Computed values

## Ge1 N8 Pb1 Si4 (space group Pm)
GGA-PBEsol results
electron band mass: 0.51 m0

## Br1 F5 Li6 (space group P2/m), at 6 GPa
rev-vdW-DF2 results
electron band mass: 0.80 m0

## Sb2Se3, sheet
GGA-PBEsol results
electron band mass: 0.12 m0

## Ga1 In3 S1 Se3 (space group P3m1), +1.6% uniaxial strain along [11-20]
PBE+D3(BJ) results
electron band mass: 0.07 m0

## Ga1 In3 O6 (space group Cm), +2.4% biaxial strain in the (001) plane, other dimensions held
GGA-PBE results
electron band mass: 0.16 m0

## LaYO3 (space group P3m1)
r2SCAN+rVV10 results
electron band mass: 0.98 m0

## Pb6 Se1 Te5 (space group P3̄m1), -1% uniaxial strain along [11-20]
LAK results
electron band mass: 0.16 m0

## Cl6 Cs1 Rb1 Sn1 (space group F4̄3m)
GGA-PBEsol results
electron band mass: 0.51 m0

## Hf2 S8 Ti1 Zr1 (space group P4̄2m), at 2.5 GPa
GGA-PBE results
remark: doubtful
electron band mass: 0.62 m0

## O4 Si1 Ti1 (space group F4̄3m)
GGA-PBE results
electron band mass: 3.78 m0

## Au1 Bi1 S1 Se1 (space group R3m), at 3 GPa
revPBE results
electron band mass: 0.23 m0

## Ga3 N4 Sc1 (space group Pm)
GGA-PBEsol results
electron band mass: 0.22 m0

## rock-salt BaS (space group Fm-3m), +0.5% biaxial strain in the (001) plane
GGA-PBE results
remark: doubtful
electron band mass: 0.45 m0

## M'-YTaO4 (space group P2/c)
GGA-PBE results
electron band mass: 1.84 m0

## Cd2I3Cl (space group R-3m), +0.8% biaxial strain in the (0001) plane
PBEsol+D3(BJ) results
electron band mass: 0.45 m0

## KH2N (space group I-4), at 2 GPa
optB88-vdW results
remark: doubtful: it relaxed to a cell whose proportions differ from the given one's by over 8%
electron band mass: 0.51 m0

## Hf2 S6 Ti1 (space group P3̄m1)
r²SCAN results
electron band mass: 0.80 m0

## Ga3 In1 Se4 (space group Cm), +0.8% biaxial strain in the (100) plane
rev-vdW-DF2 results
remark: doubtful: the gap is so narrow that the bands may be inverted
electron band mass: 0.06 m0

## antifluorite Li2Te (space group Fm-3m)
MS2 results
electron band mass: 0.36 m0

## Mo3 S8 W1 (space group Pmm2)
rev-vdW-DF2 results
remark: doubtful
electron band mass: 0.71 m0

## Ba2 O6 Sn1 Ti1 (space group Amm2), +2.4% uniaxial strain along [100]
optB88-vdW results
electron band mass: 0.35 m0

## anatase-type SnO₂, +1.2% biaxial strain in the (001) plane
r²SCAN results
electron band mass: 0.25 m0
experiment: unstrained SnO2 (P42/mnm): electron mass = 0.3 m_e (density-of-states)

## Hf2ZrGeS8 (space group P-42m), at 5 GPa
DFT-LDA results
electron band mass: 0.21 m0

## h-WO₃ (space group P6/mmm)
RPBE results
electron band mass: 0.25 m0
experiment: WO3 (P21/c): electron mass = 0.9 m_e (298 K, approximate value)